{"formula": "Ru1 Si1", "sg": "Pm-3m, #221", "case": "fluorine trapped by the silicon vacancy", "xc": "RPBE on rescaled r2SCAN geometries", "remark": "not checked against measurements", "log10 of the vacancy-to-host-atom ratio at which half of the fluorine is trapped at 100 °C": -38.0, "log10 of the vacancy-to-host-atom ratio at which half of the fluorine is trapped at 400 °C": -21.2, "log10 of the vacancy-to-host-atom ratio at which half of the fluorine is trapped at 800 °C": -13.5}
{"formula": "Al1 Ru1", "sg": "Pm-3m, #221", "case": "fluorine trapped by the ruthenium vacancy", "xc": "r2SCAN", "remark": "not checked against measurements", "log10 of the vacancy-to-host-atom ratio at which half of the fluorine is trapped at 100 °C": -41.5, "log10 of the vacancy-to-host-atom ratio at which half of the fluorine is trapped at 400 °C": -23.4, "log10 of the vacancy-to-host-atom ratio at which half of the fluorine is trapped at 800 °C": -15.0}
{"formula": "TaSi2", "sg": "P6222", "case": "F trapped at a vacancy of Ta", "xc": "RPBE on rescaled r2SCAN geometries", "remark": "not checked against measurements", "log10 of the vacancy-to-host-atom ratio at which half of the fluorine is trapped at 100 °C": -32.8, "log10 of the vacancy-to-host-atom ratio at which half of the fluorine is trapped at 400 °C": -18.5, "log10 of the vacancy-to-host-atom ratio at which half of the fluorine is trapped at 800 °C": -11.9}
{"formula": "N1 Zr1", "sg": "Fm-3m, #225", "case": "fluorine trapped by the zirconium vacancy", "xc": "r2SCAN", "remark": "not checked against measurements", "log10 of the vacancy-to-host-atom ratio at which half of the fluorine is trapped at 100 °C": -20.2, "log10 of the vacancy-to-host-atom ratio at which half of the fluorine is trapped at 400 °C": -11.7, "log10 of the vacancy-to-host-atom ratio at which half of the fluorine is trapped at 800 °C": -7.8}
{"formula": "RhAl", "sg": "Pm-3m", "case": "F trapped at a vacancy of Rh", "xc": "RPBE on rescaled r2SCAN geometries", "remark": "not checked against measurements", "log10 of the vacancy-to-host-atom ratio at which half of the fluorine is trapped at 100 °C": -37.7, "log10 of the vacancy-to-host-atom ratio at which half of the fluorine is trapped at 400 °C": -21.6, "log10 of the vacancy-to-host-atom ratio at which half of the fluorine is trapped at 800 °C": -14.1}
{"formula": "Pd2 Si1", "sg": "P-62m, #189", "case": "fluorine trapped by the silicon vacancy, energetically preferred site on the Si sublattice", "xc": "r2SCAN", "remark": "not checked against measurements", "log10 of the vacancy-to-host-atom ratio at which half of the fluorine is trapped at 100 °C": -10.2, "log10 of the vacancy-to-host-atom ratio at which half of the fluorine is trapped at 400 °C": -6.0, "log10 of the vacancy-to-host-atom ratio at which half of the fluorine is trapped at 800 °C": -4.0}
{"formula": "Ir1 O2", "sg": "P42/mnm, #136", "case": "fluorine trapped by the iridium vacancy", "xc": "PBEsol on rescaled r2SCAN geometries", "remark": "not checked against measurements", "log10 of the vacancy-to-host-atom ratio at which half of the fluorine is trapped at 100 °C": -15.9, "log10 of the vacancy-to-host-atom ratio at which half of the fluorine is trapped at 400 °C": -9.0, "log10 of the vacancy-to-host-atom ratio at which half of the fluorine is trapped at 800 °C": -5.8}
{"formula": "Ni3 Si1", "sg": "Pm-3m, #221", "case": "fluorine trapped by the silicon vacancy", "xc": "PBEsol on rescaled r2SCAN geometries", "remark": "not checked against measurements; it has a very soft mode at the vacancy, so its vibrations are rough", "log10 of the vacancy-to-host-atom ratio at which half of the fluorine is trapped at 100 °C": -42.1, "log10 of the vacancy-to-host-atom ratio at which half of the fluorine is trapped at 400 °C": -24.2, "log10 of the vacancy-to-host-atom ratio at which half of the fluorine is trapped at 800 °C": -16.0}
{"formula": "Al1 Mo3", "sg": "Pm-3n, #223", "case": "fluorine trapped by the molybdenum vacancy", "xc": "PBEsol on rescaled r2SCAN geometries", "remark": "not checked against measurements", "log10 of the vacancy-to-host-atom ratio at which half of the fluorine is trapped at 100 °C": -44.3, "log10 of the vacancy-to-host-atom ratio at which half of the fluorine is trapped at 400 °C": -24.9, "log10 of the vacancy-to-host-atom ratio at which half of the fluorine is trapped at 800 °C": -15.9}
{"formula": "Al", "sg": "Fm-3m, #225", "case": "F–vacancy complex", "xc": "PBEsol on rescaled r2SCAN geometries", "remark": "not checked against measurements", "log10 of the vacancy-to-host-atom ratio at which half of the fluorine is trapped at 100 °C": -13.2, "log10 of the vacancy-to-host-atom ratio at which half of the fluorine is trapped at 400 °C": -7.5, "log10 of the vacancy-to-host-atom ratio at which half of the fluorine is trapped at 800 °C": -4.8}
{"formula": "Al2 Pt1", "sg": "Fm-3m, #225", "case": "fluorine trapped by the aluminum vacancy", "xc": "RPBE on rescaled r2SCAN geometries", "remark": "not checked against measurements; a lower, broken-up form of the interstitial isn't counted", "log10 of the vacancy-to-host-atom ratio at which half of the fluorine is trapped at 100 °C": -12.3, "log10 of the vacancy-to-host-atom ratio at which half of the fluorine is trapped at 400 °C": -7.0, "log10 of the vacancy-to-host-atom ratio at which half of the fluorine is trapped at 800 °C": -4.5}
{"formula": "Mo3 Si1", "sg": "Pm-3n, #223", "case": "fluorine trapped by the molybdenum vacancy", "xc": "r2SCAN", "remark": "not checked against measurements", "log10 of the vacancy-to-host-atom ratio at which half of the fluorine is trapped at 100 °C": -45.5, "log10 of the vacancy-to-host-atom ratio at which half of the fluorine is trapped at 400 °C": -25.4, "log10 of the vacancy-to-host-atom ratio at which half of the fluorine is trapped at 800 °C": -16.1}